Calculated properties

Formula	Symmetry	Case	lab value	Method	Remark	Result
Ga₂Al₄P₅As	No. 156	-	-	PET-OMAD-S (machine-learned potential)	-	atomic volume 21 Å^3/atom
Li2GaMnSe4	P2/m	spins alternating (010) planes	-	LDA	doubtful: it includes the strain energy of another functional's geometry	E − EFM (FM-initialized reference) 96.73 meV per Mn atom
InGaP₂	No. 156	-4.5% (0001) biaxial strain, out-of-plane dimension fixed	unstrained Ga0.5In0.5P (alloy, F-43m): band gap 1.9 eV (298 K, direct, random alloy (disordered Ga/In))	PBEsol+D3(BJ)	-	calculated energy band gap 0.8 eV
Mn3FeIr12	Im-3m	-	-	PBEsol	doubtful	magnetization M 0.4 Bohr magnetons per atom
Sr2Pd4As3	I-4m2	at 2 GPa	-	SevenNet-l3i5 (machine-learned potential)	-	atomic volume 21 Å^3/atom
Re₂GaC	No. 187	-	-	rSCAN	doubtful: it includes the strain energy of another functional's geometry	ΔE (vs. P63/mmc phase) -159.3 meV/atom
Sr₃SnSe	No. 221	-	-	GAM	-	G_Hill 16.81 GPa; VRH-averaged elastic modulus E 40.96 GPa; elastic stiffness coefficient c11 59.53 GPa; elastic stiffness coefficient c12 6.62 GPa; elastic stiffness coefficient c44 12.30 GPa; Hill-averaged Poisson ratio 0.219
δ′-NbN	No. 194	-	-	HISS+SOC	-	density of states within about 0.2 eV of the Fermi energy 0.123 states/eV per atom